Task: estimate the DFT-PBEsol result for V12Al3Ge (Pmmm).
Answer: electronic density of states near the Fermi level (within about 0.4 eV) 1.344 states/eV per atom

Q: What does r2SCAN+SOC give for a neutral C interstitial in Ti2PdIn (P4/mmm) (32-atom cell) (remark: doubtful: the average over energy may be far from the value at the Fermi level itself, and can even change the other way)?
A: The electronic density of states near the Fermi level (within about 0.4 eV) is 1.027 states/eV per atom.

Q: What does DFT (LDA) give for rocksalt tantalum carbide?
A: The electronic density of states near the Fermi level (within about 0.4 eV) is 0.313 states/eV per atom.

Q: What does DFT-HSE06 give for ZrCuGa (Pnma, orthorhombic)?
A: The electronic density of states near the Fermi level (within about 0.4 eV) is 0.518 states/eV per atom.

Task: estimate the DFT (LDA) result for Cl on the S site in rocksalt yttrium monosulfide (Fm$\bar{3}$m, cubic) (1/16 substitution).
Answer: electronic density of states near the Fermi level (within about 0.4 eV) 0.436 states/eV per atom

Task: estimate the r2SCAN+D3(BJ)-ATM result for ordered Zr$_{0.75}$Ti$_{0.25}$N (P$\bar{1}$, triclinic).
Answer: electronic density of states near the Fermi level (within about 0.4 eV) 0.374 states/eV per atom

Task: estimate the DFT-r2SCAN result for Y2Pt3CuGa4 (P-4m2).
Answer: electronic density of states near the Fermi level (within about 0.4 eV) 0.496 states/eV per atom

Q: What does HISS give for a neutral Ba interstitial in Ba$_{2}$Au$_{3}$Sn$_{4}$Bi (P$\bar{4}$m2, tetragonal) (30-site supercell)?
A: The electronic density of states near the Fermi level (within about 0.4 eV) is 0.314 states/eV per atom.

Task: estimate the DFT-PBEsol result for Pt2CoAl3 (P4/mmm).
Answer: electronic density of states near the Fermi level (within about 0.4 eV) 0.450 states/eV per atom

Q: What does r2SCAN+SOC give for MgAg$_{3}$ (C2/m, monoclinic)?
A: The electronic density of states near the Fermi level (within about 0.4 eV) is 0.252 states/eV per atom.

Task: estimate the DFT-r2SCAN result for a neutral vacant Nb site (next to 4 Nb and 4 W) in Nb$_{3}$WMo$_{2}$ (Cmmm, orthorhombic) (24-site supercell).
Answer: electronic density of states near the Fermi level (within about 0.4 eV) 0.756 states/eV per atom

Task: estimate the DFT-PBEsol result for BaMgAg$_{2}$In$_{2}$ (P$\bar{3}$m1, trigonal).
Answer: electronic density of states near the Fermi level (within about 0.4 eV) 0.496 states/eV per atom, G$_{VRH}$ 24.13 GPa, Hill-averaged Young's modulus 62.53 GPa, stiffness matrix element C11 100.9 GPa, stiffness matrix element C12 40.38 GPa and stiffness matrix element C13 28.61 GPa

Q: What does DFT-HSE06 give for Nb on the Zr site (site 2 of 3) in ordered Zr$_{0.875}$Ti$_{0.125}$N (P4/mmm, tetragonal) (1/14 substitution)?
A: The electronic density of states near the Fermi level (within about 0.4 eV) is 0.276 states/eV per atom.

Q: What does BEEF-vdW give for ZrVRh$_{6}$ (P4/mmm, tetragonal)?
A: The electronic density of states near the Fermi level (within about 0.4 eV) is 0.806 states/eV per atom.

Q: What does GAM give for C on the N site (site 1 of 3) in ZrNb$_{5}$N$_{6}$ (P$\bar{6}$m2, hexagonal) (1/24 substitution)?
A: The electronic density of states near the Fermi level (within about 0.4 eV) is 0.268 states/eV per atom.

Q: What does r2SCAN+SOC give for Pd on the Pt site (site 2 of 3) in MoPt$_{5}$Cu$_{4}$ (P4/mmm, tetragonal) (20% Pd substitution)?
A: The electronic density of states near the Fermi level (within about 0.4 eV) is 0.796 states/eV per atom.

Task: estimate the DFT-PBEsol result for Au substituting for W in WGe2 (I4/mmm) (1 in 9).
Answer: electronic density of states near the Fermi level (within about 0.4 eV) 0.262 states/eV per atom

Q: What does DFT-HSE06 give for Pt on the Ir site (site 2 of 2) in TaIr (Pmma, orthorhombic) (1/12 substitution)?
A: The electronic density of states near the Fermi level (within about 0.4 eV) is 0.573 states/eV per atom.

Task: estimate the DFT-PBEsol result for neutral Nb on the Zr site (site 1 of 2) in Zr$_{2}$Ti$_{2}$NbN$_{5}$ (R3m, rhombohedral) (40-site supercell) (remark: doubtful: the cells may differ in a second way, such as a distortion that only some of them made, so their differences needn't come from the stated change).
Answer: electronic density of states near the Fermi level (within about 0.4 eV) 0.387 states/eV per atom

Q: What does r2SCAN+rVV10 give for Sb substituting for Sn (site 1 of 3) in TiFe6Sn6 (P6/mmm) (1 in 18) (remark: not the ground state)?
A: The electronic density of states near the Fermi level (within about 0.4 eV) is 0.443 states/eV per atom, the DOS spin polarization near E$_{F}$ is -25.85 %, the total magnetization of the cell is 46.29 Bohr magnetons and the largest on-site spin moment is 2.673 Bohr magnetons.

Task: estimate the DFT (LDA) result for Sr$_{5}$Ga$_{2}$ (C2/c, monoclinic).
Answer: electronic density of states near the Fermi level (within about 0.4 eV) 0.991 states/eV per atom

Task: estimate the DFT-r2SCAN result for Ti on the Pt site in 1T-platinum ditelluride (25% Ti substitution) (remark: doubtful: the average over energy may be far from the value at the Fermi level itself, and can even change the other way).
Answer: electronic density of states near the Fermi level (within about 0.4 eV) 0.333 states/eV per atom

Task: estimate the HSE06+D3(BJ) result for 3R-niobium diselenide (R3m, rhombohedral).
Answer: electronic density of states near the Fermi level (within about 0.4 eV) 0.600 states/eV per atom

Task: estimate the DFT-r2SCAN result for MnCo$_{2}$NiPt$_{4}$ (Fmm2, orthorhombic).
Answer: electronic density of states near the Fermi level (within about 0.4 eV) 0.761 states/eV per atom, DOS spin polarization near E$_{F}$ -46.92 %, largest on-site spin moment 3.913 Bohr magnetons and MnCo$_{2}$Ni$_{5}$–MnCo$_{2}$Pt$_{5}$ mixing energy (Fmm2 endmembers as reference) -35.81 meV per atom